* FeBiO4 [Cmmm]: HSE12 cell volume per atom 11.8 A^3/atom
* RbIn4I5, (100) film, about 11 Å thick ({310} on the underlying cubic axes), with Tl for the outermost In: PBEsol theoretical bandgap energy 1.87 eV
* Pt2PdNi6 [P42/mnm]: optPBE-vdW net magnetic moment μ 0.55 μB per atom
* CuSO4, sheet: PBEsol lattice parameter along the a axis 4.776 Å, lattice constant b 6.738 Å, vertical distance between the top and bottom atoms 3.009 Å
* Ta2WMoS8 [P3m1], V substituting for Ta (site 1 of 2), 1 in 6: HISS (remark: doubtful: the run may have ended in a false, metastable or unconverged electronic or spin state) net magnetic moment of the simulation cell (spin only) 5.868 Bohr magnetons
* MoOI4 [#1]: r²SCAN+rVV10 DOS near E_F (about ±0.4 eV) 0.497 states/eV per atom
* Au3Ag5 (100) [#119], 6.1 Å film: HISS (remark: doubtful: it includes the strain energy of another functional's geometry) surface formation energy 0.96 J/m^2
* VWGe4 (110) [#123], 9.3 Å film: r²SCAN DOS near E_F (about ±0.2 eV) 0.565 states/eV per atom, spin polarization ratio near the Fermi energy 6.58 %, maximum atom-resolved spin moment 2.374 Bohr magnetons